{"compound": "Han purple (BaCuSi₂O₆)", "space_group": "I4/mmm", "method": "HSE06 hybrid DFT", "computed minimum vertical gap between the valence and conduction bands [eV]": 4.33, "ρ [g/cm3]": 4.19, "decomposition energy ΔE_d (compound minus competing phases) [meV per atom]": 7}
{"compound": "chalcopyrite beryllium silicon nitride", "space_group": "I4̄2d", "method": "r2SCAN meta-GGA", "vertical energy gap from the conduction band edge to the next band up [eV]": 2.72, "minimum splitting between the top two valence bands near the VBM [eV]": 0.00, "smallest principal effective mass of holes [mₑ]": 1.10, "hole effective mass in the heaviest direction [mₑ]": 1.11, "splitting between the spin-up and spin-down valence band maxima [eV]": 0.00, "energy separation between the highest and second-highest valence bands at the VBM k-point [eV]": 0.02}
{"compound": "rhombohedral Pd₂Cs₃", "space_group": "R3̄", "method": "r2SCAN meta-GGA", "highest magnetic moment on any atom [μB]": 0.07, "spontaneous magnetization [T]": 0.00, "energy by which FM order is favored over the best competing order [meV per magnetic atom]": -7}
{"compound": "cubic InTlCl₂", "space_group": "Fm3̄m", "method": "r2SCAN+rVV10", "ρ [g/cm3]": 5.98, "cohesive energy E_c [eV/atom]": 2.99}
{"compound": "rhombohedral ThLaB₄C₂", "space_group": "R3̄m", "method": "DFT (PBEsol)", "B_0 [GPa]": 167}
{"compound": "SiSe2", "space_group": "I41/acd", "method": "r2SCAN meta-GGA", "formation energy from the elements [eV/atom]": -0.51, "measured": "SiSe2 (phase not stated): formation enthalpy = -177.6 kJ/mol (single crystal, 298.15 K, fluorine combustion calorimetry)"}
{"compound": "orthorhombic RuCo", "space_group": "Pmma", "method": "r2SCAN meta-GGA", "magnetic moment [μB per atom]": 0.00}
{"compound": "Ag2CuPS4", "space_group": "P-42m", "method": "HSE06 hybrid DFT", "magnetic moment [μB per atom]": 0.00}
{"compound": "monoclinic BeCd₂MgS₄", "space_group": "Pc", "system": "(100) face", "method": "r2SCAN meta-GGA", "surface energy σ [J/m2]": 0.50}
{"compound": "orthorhombic In₂BeO₄", "space_group": "Pnma", "method": "the study of doping limits (r2SCAN, against HSE06's band edges)", "p-type doping limit relative to the valence band maximum [eV]": 0.84, "n-type doping limit below the CBM [eV]": -0.92}
{"compound": "orthorhombic PtNiW", "space_group": "Imm2", "system": "(110) face, no spin", "method": "r2SCAN meta-GGA", "surface energy σ [J/m2]": 2.35}
{"compound": "monoclinic Zn₈Cu₁₆BiSi₇Te₃₁I", "space_group": "Cm", "system": "(001) face", "method": "r2SCAN meta-GGA", "remark": "may be polar", "surface energy σ [J/m2]": 0.37}